Q: What does DFT-r2SCAN give for Y$_4$SiS$_3$ (No. 139)?
A: The nearest-neighbour bond length d(Y–Si) is 2.78 Å and the nearest-neighbour bond length d(Y–S) is 2.81 Å.

Q: What does DFT-r2SCAN give for Ag$_7$S$_2$F$_2$ (No. 12)?
A: The nearest-neighbour bond length d(Ag–F) is 2.31 Å and the nearest-neighbour bond length d(Ag–S) is 2.36 Å.

Task: estimate the DFT-r2SCAN result for Ti4Ir5Cu (P4/mmm).
Answer: nearest-neighbour bond length d(Ti–Ir) 2.58 Å and nearest-neighbour bond length d(Ir–Cu) 2.64 Å

Q: What does r2SCAN+rVV10 give for Cs$_3$InSb$_2$ (No. 72)?
A: The nearest-neighbour bond length d(In–Sb) is 2.93 Å and the nearest-neighbour bond length d(Cs–Sb) is 3.75 Å.

Task: estimate the DFT-r2SCAN result for WPd$_9$Zn$_2$ (No. 123).
Answer: nearest-neighbour bond length d(Pd–Zn) 2.69 Å, Pd–Pd nearest-neighbor distance 2.71 Å and nearest-neighbour bond length d(W–Pd) 2.71 Å

Task: estimate the DFT-r2SCAN result for Y$_2$ScAlC (No. 123).
Answer: nearest-neighbour bond length d(Sc–C) 2.27 Å, nearest-neighbour bond length d(Y–C) 2.44 Å and nearest-neighbour bond length d(Y–Al) 3.33 Å

Task: estimate the r2SCAN+U result for MgTi$_5$O$_{10}$ (No. 11).
Answer: nearest-neighbour bond length d(Ti–O) 1.82 Å and nearest-neighbour bond length d(Mg–O) 2.00 Å

Task: estimate the r2SCAN+rVV10 result for CsAg$_2$CuS$_2$ (No. 12).
Answer: nearest-neighbour bond length d(Cu–S) 2.14 Å, nearest-neighbour bond length d(Ag–S) 2.39 Å and nearest-neighbour bond length d(Cs–S) 3.56 Å

Q: What does DFT-r2SCAN give for BaAg$_2$Al$_6$ (No. 123)?
A: The nearest-neighbour bond length d(Ag–Al) is 2.68 Å, the Al–Al nearest-neighbor distance is 2.76 Å and the nearest-neighbour bond length d(Ba–Ag) is 3.60 Å.

Task: estimate the DFT-r2SCAN result for RhAu$_4$Zn$_5$ (No. 123).
Answer: nearest-neighbour bond length d(Rh–Zn) 2.59 Å and nearest-neighbour bond length d(Au–Zn) 2.73 Å

Q: What does r2SCAN+U+rVV10 give for Cs$_2$MoI$_4$Cl$_2$ (No. 2)?
A: The nearest-neighbour bond length d(Mo–Cl) is 2.46 Å, the nearest-neighbour bond length d(Mo–I) is 2.84 Å and the nearest-neighbour bond length d(Cs–Cl) is 3.40 Å.

Task: estimate the DFT-r2SCAN result for Mg$_5$Au$_6$Ga (No. 71).
Answer: nearest-neighbour bond length d(Au–Ga) 2.77 Å and nearest-neighbour bond length d(Mg–Au) 2.80 Å

Q: What does r2SCAN+rVV10 give for Cs6InP3 (P21/m)?
A: The nearest-neighbour bond length d(In–P) is 2.51 Å, the nearest-neighbour bond length d(Cs–P) is 3.50 Å and the Cs–Cs nearest-neighbor distance is 3.56 Å.

Task: estimate the DFT-r2SCAN result for NaBa$_3$Nd$_3$Si$_6$O$_{20}$ (No. 40).
Answer: nearest-neighbour bond length d(Si–O) 1.59 Å, nearest-neighbour bond length d(Nd–O) 2.33 Å, nearest-neighbour bond length d(Na–O) 2.39 Å and nearest-neighbour bond length d(Ba–O) 2.62 Å

Task: estimate the DFT-r2SCAN result for CsNpOsO6 (Imma).
Answer: nearest-neighbour bond length d(Os–O) 1.88 Å, nearest-neighbour bond length d(Np–O) 2.05 Å and nearest-neighbour bond length d(Cs–O) 3.31 Å

Task: estimate the DFT-r2SCAN result for Na$_3$Si$_{17}$ (No. 227).
Answer: Si–Si nearest-neighbor distance 2.36 Å and nearest-neighbour bond length d(Na–Si) 3.19 Å